Computed values

tetragonal Ta2Ge in I4/mmm, with the lattice vectors of Ta2Sn; r²SCAN; C13: 60.73 GPa; C33: 258.3 GPa; C44: 56.73 GPa; Poisson's ratio (Hill): 0.260; longitudinal sound speed in the polycrystalline material: 4.052 km s⁻¹; shear sound speed (polycrystalline): 2.309 km s⁻¹